First-principles data

BaGaGeF (P4/nmm)
functional: SG4
remark: doubtful
density of states within about 0.2 eV of the Fermi level: 0.104 states/eV per atom

RuCo2Ni2Al5 (R3m, #160)
functional: r²SCAN
density of states within about 0.2 eV of the Fermi level: 0.239 states/eV per atom
spin polarisation near the Fermi level: 22.24 %
largest spin moment on one atom: 1.123 μB

SrAuAs (P-6m2, #187)
functional: HSE06
density of states within about 0.2 eV of the Fermi level: 0.026 states/eV per atom

Nb8Pt (Fmmm)
functional: HSE06
density of states within about 0.2 eV of the Fermi level: 0.608 states/eV per atom

HfTiNbSn (P4mm), -1.6% biaxial strain in the (001) plane
functional: HISS
density of states within about 0.2 eV of the Fermi level: 0.417 states/eV per atom
mean Fermi velocity: 5.416 10⁵ m/s
energy relative to the unstrained cell: 6.929 meV/atom
mean in-plane stress, positive in tension: -3.666 GPa

Ti2Fe (I4/mmm, #139)
functional: SCAN+rVV10
density of states within about 0.2 eV of the Fermi level: 1.085 states/eV per atom
mean Fermi velocity: 2.619 10⁵ m/s

Sc2PdSb3 (P-4m2, #115), under biaxial strain of -1.5% in the (001) plane
functional: SCAN+rVV10
density of states within about 0.2 eV of the Fermi level: 0.567 states/eV per atom
energy relative to the unstrained cell: 4.496 meV/atom
mean in-plane stress, positive in tension: -2.211 GPa

AgCuAu3Sn3 (P3m1, #156), under biaxial strain of +3% in the (10-10) plane, other dimensions fixed
functional: vdW-DF2
density of states within about 0.2 eV of the Fermi level: 0.379 states/eV per atom

SrCaRu2O6 (P4/mmm, #123)
functional: r²SCAN+SOC
density of states within about 0.2 eV of the Fermi level: 0.227 states/eV per atom
largest spin moment on one atom: 1.471 μB
largest orbital moment on one atom, in size: 0.009 μB

fcc Rh
functional: HISS
density of states within about 0.2 eV of the Fermi level: 0.732 states/eV per atom
mean Fermi velocity: 9.010 10⁵ m/s

TiTa2Ge6 (C222), +0.8% uniaxial strain along [001]
functional: r²SCAN
density of states within about 0.2 eV of the Fermi level: 0.263 states/eV per atom
uniaxial stress, positive in tension: 2.832 GPa

Pd2CuAl (Fm-3m, #225)
functional: LDA (VWN)
density of states within about 0.2 eV of the Fermi level: 0.422 states/eV per atom
mean Fermi velocity: 7.249 10⁵ m/s

Pt5ZnP (P4/mmm), at 5 GPa
functional: LDA
density of states within about 0.2 eV of the Fermi level: 0.452 states/eV per atom

η-AuSn4 (Ccce, #68), applied [010]–[001] shear of +3%
functional: vdW-DF3-opt1
density of states within about 0.2 eV of the Fermi level: 0.451 states/eV per atom

Pt2PdSe6 (P-31m, #162), applied [11-20]–[1-100] shear of +0.75%
functional: rev-vdW-DF2
density of states within about 0.2 eV of the Fermi level: 0.272 states/eV per atom
energy relative to the unstrained cell: 0.186 meV/atom
shear stress: 0.385 GPa

La2Cu2AlGa5 (Amm2, #38)
functional: HISS
density of states within about 0.2 eV of the Fermi level: 0.266 states/eV per atom

Hf3SSe3Te2 (Cm), -2.25% uniaxial strain along [010], other dimensions held
functional: MS1
density of states within about 0.2 eV of the Fermi level: 0.117 states/eV per atom

SeO2Br2 (P4/mmm)
functional: GGA-PBEsol
density of states within about 0.2 eV of the Fermi level: 0.690 states/eV per atom

NpBr4 (I41/amd, #141)
functional: PBEsol+SOC
remark: doubtful
density of states within about 0.2 eV of the Fermi level: 0.990 states/eV per atom

Mo4WAl (C2/m), +2% biaxial strain in the (001) plane
functional: r²SCAN
density of states within about 0.2 eV of the Fermi level: 0.550 states/eV per atom
energy relative to the unstrained cell: 16.45 meV/atom
mean in-plane stress, positive in tension: 8.147 GPa

NbPt5Zn2 (I4/mmm, #139), under biaxial strain of -1% in the (001) plane
functional: r²SCAN
density of states within about 0.2 eV of the Fermi level: 0.368 states/eV per atom
energy relative to the unstrained cell: 2.485 meV/atom
mean in-plane stress, positive in tension: -2.667 GPa

Fe2Co4Si3Ge (Pmm2, #25), under uniaxial strain of +2% in the [001] direction, other dimensions fixed
functional: GGA-PBEsol
density of states within about 0.2 eV of the Fermi level: 0.764 states/eV per atom
spin polarisation near the Fermi level: -24.39 %
largest spin moment on one atom: 2.011 μB
uniaxial stress, positive in tension: 6.559 GPa

Co3NiGa2 (P-3m1), on the lattice of Rh3NiGa2
functional: BEEF-vdW
density of states within about 0.2 eV of the Fermi level: 1.118 states/eV per atom
spin polarisation near the Fermi level: -52.17 %
largest spin moment on one atom: 1.205 μB

orthorhombic CrB, applied [001]–[010] shear of +1.5%
functional: AM05
density of states within about 0.2 eV of the Fermi level: 0.668 states/eV per atom
mean Fermi velocity: 3.403 10⁵ m/s
energy relative to the unstrained cell: 1.404 meV/atom
shear stress: 3.668 GPa